According to r2SCAN+rVV10, the reaction O-H* + InMe2(dmp) → O-InMe(dmp)* + CH4 (first ligand exchange; dmp = 3-dimethylaminopropyl) on InGaZnO$_4$ (amorphous, OH coverage 6.9 nm⁻²) (simulation box cross-sectional area: 1.16 nm2) (remark: one patch of a glass that a learned potential made) has a saddle-point distance R(H···C) of the bond formed in the reaction of 1.44 Å, a saddle-point distance R(In···O) of the bond formed in the reaction of 2.93 Å, a TS bond length of the scissile O-H bond of 1.20 Å, a TS bond length of the scissile In-C bond of 2.45 Å and a lower bound on the imaginary frequency of the transition state of 989 1/cm.
At the r2SCAN+rVV10 level, the reaction AsH3(g) + CH3* → AsH2* + CH4(g) (exchange with a surface group; the molecule's H atom bonds to the surface group's C atom, and the rest of the molecule stays on the surface) at a surface Ga atom on GaP (001) (2x4 mixed-dimer reconstruction, otherwise clean) (neighbouring P site occupied by H, cell area 2.36 nm²) shows a R(H-C) in the transition-state geometry, new bond of 1.42 Å, a TS bond length of the As–H bond that is cleaved of 1.85 Å, a TS bond length of the Ga–C bond that is cleaved of 2.18 Å and a lower bound on the imaginary frequency of the transition state of 1178 1/cm.